First-principles data

1. one Se atom on free-standing monolayer 1H-MoS2 with two S vacancies, one in each face and as close as they can be: transition-state theory on HSE06-D3(BJ) on r2SCAN+rVV10 geometries (remark: not checked against measurements; bonds of the sheet break open; only between two bound sites, not for getting free; assumes that the spin changes freely; rough, by a factor of ten or more; no tunnelling) log10 of the rate of crossing the barrier through the sheet in s⁻¹ (from where it lands, 25 °C) -42.9, log10 of the rate of crossing the barrier through the sheet in s⁻¹ (from where it lands, 400 °C) -12.0
2. single H atom on free-standing 1L h-BN with a 21.8° 5–7 tilt grain boundary and B–B bonds, two-sided asymmetry of the relaxed defect, with one side defined as upper: transition-state theory on HSE06-D3(BJ) on r2SCAN+rVV10 geometries (remark: not checked against measurements; the atom probably desorbs more easily than it passes; rough, by a factor of ten or more; no tunnelling) log10 of the rate of crossing the barrier through the sheet in s⁻¹ (from where it lands from above, 25 °C) -16.8, log10 of the rate of crossing the barrier through the sheet in s⁻¹ (from where it lands from above, 400 °C) -0.1
3. one Cl atom on free-standing bicrystalline graphene with a 21.8° misorientation (pentagon-heptagon tilt boundary): transition-state theory on rev-vdW-DF2 on r2SCAN+rVV10 geometries (remark: not checked against measurements; bonds of the sheet break open; a lower site may be missing; the atom probably desorbs more easily than it passes; rough, by a factor of ten or more; no tunnelling) log10 of the rate of crossing the barrier through the sheet in s⁻¹ (from where it lands, 25 °C) -128.5, log10 of the rate of crossing the barrier through the sheet in s⁻¹ (from where it lands, 400 °C) -50.5
4. one Cl atom on defective freestanding ML 1H-MoS2 (single S vacancy in the top plane): transition-state theory on HSE06-D3(BJ) on r2SCAN+rVV10 geometries (remark: not checked against measurements; bonds of the sheet break open; new bonds form within the sheet; the guest pulls one of the sheet's atoms from its place; the atom probably desorbs more easily than it passes; rough, by a factor of ten or more; no tunnelling) log10 of the rate of crossing the barrier through the sheet in s⁻¹ (from where it lands from above, 25 °C) -96.3, log10 of the rate of crossing the barrier through the sheet in s⁻¹ (from where it lands from above, 400 °C) -35.7
5. one N atom on free-standing monolayer 1H-MoS2 with O in place of one S of the upper face: transition-state theory on HSE06-D3(BJ) on r2SCAN+rVV10 geometries (remark: not checked against measurements; the atom probably desorbs more easily than it passes; rough, by a factor of ten or more; no tunnelling) log10 of the rate of crossing the barrier through the sheet in s⁻¹ (from where it lands from above, 25 °C) -12.5, log10 of the rate of crossing the barrier through the sheet in s⁻¹ (from where it lands from above, 400 °C) 1.3
6. one H2O molecule on free-standing graphene with a four-atom hole (one C and its three neighbours): transition-state theory on RPBE-D3(0) on r2SCAN+rVV10 geometries (remark: not checked against measurements; assumes that the spin changes freely; rough, by a factor of ten or more; no tunnelling) log10 of the rate of crossing the barrier through the sheet in s⁻¹ (per opening, from the gas at 1 bar, 25 °C) -56.2, log10 of the rate of crossing the barrier through the sheet in s⁻¹ (per opening, from the gas at 1 bar, 400 °C) -22.3